wurtzite aluminum nitride, point defect Si(i) / G0W0 from r²SCAN + r²SCAN relaxation energies (remark: a lower state may be missing; the host's gap may be too narrow; not converged with the cell's size; not checked against measurements) / transition level above valence band (0/-1) 4.41 eV / transition level above valence band (-1/-2) 5.08 eV
isolated slab with 8 metal-atom layers built from bulk ferroelectric Pca21 Hf0.5Zr0.5O2 in the (011) orientation, polar axis c, Hf and Zr in alternate planes, 1×2 cell, with 1 × (OH⁻ added on the positive face and H⁺ added on the negative face) per 75 Å² cell / r²SCAN on r²SCAN+rVV10 geometries (remark: not checked against measurements) / energy of the crystal that it was cut from relative to the bulk monoclinic (P21/c) phase 54.6 meV per cation